Calculated properties

Formula & Symmetry & System & Method & Remark & Magnetic moment [μB/atom] \\
\hline
Na$_{2}$CoS$_{2}$ & Ibam & - & optB88-vdW & - & 0.6 \\
Cs$_{2}$FeBrF$_{6}$ & I4/mmm & - & r2SCAN & - & 0.5 \\
Mg$_{2}$Mn$_{2}$S$_{3}$Se & Cm & +1% uniaxial strain along [001] & r2SCAN & - & 0.0 \\
Fe$_{4}$CoGa$_{5}$ & P4/mmm & - & rev-vdW-DF2 & - & 0.2 \\
TiCo$_{4}$Cu$_{3}$ & I4/mmm & at 9 GPa & GAM & doubtful & 0.7 \\
UPdAs$_{2}$ & P4/nmm & - & optB88-vdW & - & 0.3 \\
NiRu & Pm$\bar{3}$m & on the lattice of NiCu & PBEsol & - & 0.0 \\
Y$_{3}$CoInS$_{7}$ & P6$_{3}$ & - & HLE16 & - & 0.2 \\
C$_{4}$H$_{16}$Cl$_{4}$FeN$_{2}$ & P2$_{1}$/c & at 0.5 GPa & r2SCAN+rVV10 & - & 0.1 \\
Co$_{7}$In & Fm$\bar{3}$m & at 5 GPa & MN15-L & - & 1.6 \\
CuNi$_{2}$IO$_{6}$ & R3 & - & PBEsol & - & 0.2 \\
NbTa2Fe3 & P4/mmm & - & LDA & - & 0.4 \\
Cs4NiO4 & C2/m & - & PBEsol & - & 0.2 \\
Co$_{2}$LiSi & Fm$\bar{3}$m & on the lattice of Co2FeSi & r2SCAN & - & 0.0 \\
Y$_{3}$Co$_{7}$Cu$_{2}$ & R$\bar{3}$m & on the lattice of Y3Co7Pt2 & HSE06 & - & 1.0 \\
CaCoCu4O6 & #25 & - & MVS & - & 0.2 \\